Computed values

formula  symmetry  theory  remark  formation energy [eV/atom]
Pd1 Ru3 V8  P4/mmm  BLYP  doubtful: it includes the strain energy of another functional's geometry  -0.20
Ag1 La1 O3  Pm-3m  DFT-PBEsol  -  -1.63
KTiF2Cl2  P4/mmm  mBEEF  doubtful: it includes the strain energy of another functional's geometry  -2.78
LuTeSe2O  P4/nmm  DFT-HSE06  doubtful: it includes the strain energy of another functional's geometry  -1.54
Cr3 In4 Mn4 Mo4 W1  P-43m  AM05  doubtful: it includes the strain energy of another functional's geometry  0.36
Al1 Nb2 Pt5  Pmmm  WC  doubtful: it includes the strain energy of another functional's geometry  -0.55
MnIrCoAl  P4/nmm  DFT-HSE06  doubtful: it includes the strain energy of another functional's geometry  -0.56
Au3 Ir1  Pm-3m  DFT-HSE06  -  0.41
NiCoSi  P4/nmm  mBEEF  doubtful  -0.30
ordered HgGaS<sub>1.5</sub>Se<sub>0.5</sub>  R3m  HSE06+D3(BJ)  doubtful: it includes the strain energy of another functional's geometry  -0.31
Mg1 O8 S2 Sr1  R-3  DFT-HSE06  doubtful: it includes the strain energy of another functional's geometry  -2.22
Ti2SnN  P63/mmc  SCAN  -  -1.20